Simulation summary

Crystal & Space group & Method & Result \\
\hline
Sr2CrO3Br & P4/nmm & r2SCAN+U+rVV10 & EFG tensor eigenvalue Vzz for Cr 6.10 ×10²¹ V/m²; quadrupole asymmetry parameter for chromium 0.00; absolute value of the nuclear quadrupole coupling constant of chromium 22.1 MHz; frequency of the uppermost Cr NQR line 11.1 MHz; EFG tensor eigenvalue Vzz for Br 4.39 ×10²¹ V/m²; quadrupole asymmetry parameter for bromine 0.00 \\
KNd(SO4)2 & P21/c & r²SCAN & EFG tensor eigenvalue Vzz for K -0.91 ×10²¹ V/m²; quadrupole asymmetry parameter for potassium 0.89; absolute value of the nuclear quadrupole coupling constant of potassium 1.33 MHz; frequency of the uppermost K NQR line 0.748 MHz \\
Rb3CdZn2F9 & P-3m1 & r²SCAN & EFG tensor eigenvalue Vzz for Cd -1.06 ×10²¹ V/m²; quadrupole asymmetry parameter for cadmium 0.00; EFG tensor eigenvalue Vzz for Zn 0.186 ×10²¹ V/m²; quadrupole asymmetry parameter for zinc 0.00; absolute value of the nuclear quadrupole coupling constant of zinc 0.548 MHz; frequency of the uppermost Zn NQR line 0.164 MHz \\
ZrAu4Al3 & R-3m & r²SCAN & EFG tensor eigenvalue Vzz for Zr 0.03 ×10²¹ V/m² \\
Pt2RhAl & Fmmm & r²SCAN & EFG tensor eigenvalue Vzz for Rh -3.33 ×10²¹ V/m²; quadrupole asymmetry parameter for rhodium 0.19; EFG tensor eigenvalue Vzz for Al -1.82 ×10²¹ V/m²; quadrupole asymmetry parameter for aluminum 0.10; absolute value of the nuclear quadrupole coupling constant of aluminum 6.46 MHz; frequency of the uppermost Al NQR line 1.93 MHz \\
Rh2CuSi & P4/mmm & r²SCAN & EFG tensor eigenvalue Vzz for Rh 0.18 ×10²¹ V/m²; quadrupole asymmetry parameter for rhodium 0.00; EFG tensor eigenvalue Vzz for Cu 2.37 ×10²¹ V/m²; quadrupole asymmetry parameter for copper 0.00; absolute value of the nuclear quadrupole coupling constant of copper 12.6 MHz; frequency of the uppermost Cu NQR line 6.29 MHz \\
NaYTe2 & R-3m & r2SCAN+rVV10 & EFG tensor eigenvalue Vzz for Te -0.28 ×10²¹ V/m²; quadrupole asymmetry parameter for tellurium 0.00 \\
Hf4GaSnN2 & P-6m2 & r²SCAN & EFG tensor eigenvalue Vzz for Ga -14.6 ×10²¹ V/m²; quadrupole asymmetry parameter for gallium 0.00; absolute value of the nuclear quadrupole coupling constant of gallium 60.5 MHz; frequency of the uppermost Ga NQR line 30.3 MHz; EFG tensor eigenvalue Vzz for Sn -23.6 ×10²¹ V/m²; quadrupole asymmetry parameter for tin 0.00 \\
Sc2HfZr & Pmm2 & r²SCAN & EFG tensor eigenvalue Vzz for Hf -11.1 ×10²¹ V/m²; quadrupole asymmetry parameter for hafnium 0.29; absolute value of the nuclear quadrupole coupling constant of hafnium 908 MHz; frequency of the uppermost Hf NQR line 193 MHz; EFG tensor eigenvalue Vzz for Zr 3.45 ×10²¹ V/m²; quadrupole asymmetry parameter for zirconium 0.68 \\
Ba3GaBi3 & Cmce & r2SCAN+rVV10 & EFG tensor eigenvalue Vzz for Ga -1.73 ×10²¹ V/m²; quadrupole asymmetry parameter for gallium 0.66; absolute value of the nuclear quadrupole coupling constant of gallium 7.15 MHz; frequency of the uppermost Ga NQR line 3.82 MHz \\
Sr2IrPd3As4 & P-4m2 & r²SCAN & EFG tensor eigenvalue Vzz for Sr 0.92 ×10²¹ V/m²; quadrupole asymmetry parameter for strontium 0.23; absolute value of the nuclear quadrupole coupling constant of strontium 6.76 MHz; frequency of the uppermost Sr NQR line 1.12 MHz \\
BaZn3Sn4O12 & Im-3 & r²SCAN & EFG tensor eigenvalue Vzz for Ba 0.00 ×10²¹ V/m²; EFG tensor eigenvalue Vzz for Zn 16.8 ×10²¹ V/m²; quadrupole asymmetry parameter for zinc 0.04; absolute value of the nuclear quadrupole coupling constant of zinc 49.5 MHz; frequency of the uppermost Zn NQR line 14.9 MHz; EFG tensor eigenvalue Vzz for Sn 0.44 ×10²¹ V/m² \\